DFT results

Formula, Symmetry, System, experiment, Functional, Remark, Result
TlZn3PAs2, P-6m2, under biaxial strain of +0.5% in the (0001) plane, -, DFT-PBEsol, -, density of electronic states g(E) within roughly 0.2 eV on either side of the Fermi level 0.480 states/eV per atom; elastic strain energy 0.420 meV/atom
PdNiAgIn2, P3m1, +0.75% biaxial strain in the (0001) plane, -, DFT (LDA), -, density of electronic states g(E) within roughly 0.2 eV on either side of the Fermi level 0.514 states/eV per atom
Pb2W, P6222, under biaxial strain of +1% in the (0001) plane, -, DFT-PBEsol, -, density of electronic states g(E) within roughly 0.2 eV on either side of the Fermi level 0.655 states/eV per atom; elastic strain energy 2.134 meV/atom; avg. in-plane stress (+ = tension) 1.335 GPa
InBP2, R3m, -, -, DFT (LDA), doubtful, density of electronic states g(E) within roughly 0.2 eV on either side of the Fermi level 0.108 states/eV per atom
Au7Pt, Fm-3m, -, -, WC, -, density of electronic states g(E) within roughly 0.2 eV on either side of the Fermi level 0.299 states/eV per atom
Ni, Im-3m, -, "Ni (fcc, Fm-3m): ordered moment = 0.6 μB (for Ni, 0 K, neutron diffraction)", DFT (LDA), -, density of electronic states g(E) within roughly 0.2 eV on either side of the Fermi level 1.746 states/eV per atom; average Fermi velocity 2.681 10⁵ m/s; spin polarization ratio near the Fermi energy -46.03 %; max. atomic spin moment ms 0.479 μ_B; energy relative to fcc 109.7 meV/atom
AgHf2, I4/mmm, same cell size and shape as Hf2Cu, -, DFT-PBEsol, -, density of electronic states g(E) within roughly 0.2 eV on either side of the Fermi level 0.383 states/eV per atom; average Fermi velocity 4.931 10⁵ m/s
Ni3Fe3C2, C2, -, -, revPBE, -, density of electronic states g(E) within roughly 0.2 eV on either side of the Fermi level 0.759 states/eV per atom; spin polarization ratio near the Fermi energy -29.75 %; max. atomic spin moment ms 2.000 μ_B
cubic BaPbO3, Pm-3m, -, -, AM05, doubtful, density of electronic states g(E) within roughly 0.2 eV on either side of the Fermi level 0.123 states/eV per atom
Ge3Si2C, P3m1, under biaxial strain of -1.5% in the (0001) plane, -, revPBE, -, density of electronic states g(E) within roughly 0.2 eV on either side of the Fermi level 0.095 states/eV per atom
AgFeNdSi3, P-6m2, -, -, DFT-PBE, "doubtful: the average over energy may be far from the value at the Fermi level itself, and can even change the other way", density of electronic states g(E) within roughly 0.2 eV on either side of the Fermi level 1.268 states/eV per atom
CdH2, Fm-3m, -, -, SCAN, -, density of electronic states g(E) within roughly 0.2 eV on either side of the Fermi level 0.269 states/eV per atom; average Fermi velocity 4.679 10⁵ m/s
Cr2CN, R-3m, nonmagnetic calculation, -, AM05, -, density of electronic states g(E) within roughly 0.2 eV on either side of the Fermi level 1.385 states/eV per atom; average Fermi velocity 2.169 10⁵ m/s
InPdLi2, F-43m, external pressure of 5 GPa, -, DFT-r2SCAN, -, density of electronic states g(E) within roughly 0.2 eV on either side of the Fermi level 0.334 states/eV per atom; average Fermi velocity 9.777 10⁵ m/s
CsCl-type PdAl, -, -, -, DFT-PBE, -, density of electronic states g(E) within roughly 0.2 eV on either side of the Fermi level 0.326 states/eV per atom
Nb2Zr, Fd-3m, -, -, SCAN, -, density of electronic states g(E) within roughly 0.2 eV on either side of the Fermi level 1.827 states/eV per atom